First-principles data

At the DFT-HSE06 level, CsLi3Cd2Se4 (No. 44) shows a calculated band gap Eg of 2.56 eV.
According to DFT-HSE06, NbNiAs2 (Pnma) has a calculated band gap Eg of 0.00 eV.
At the DFT-HSE06 level, PbCdF6 (No. 148) shows a calculated band gap Eg of 3.77 eV.
According to DFT-PBE, TiTaRu2 (No. 225) has a calculated band gap Eg of 0.00 eV.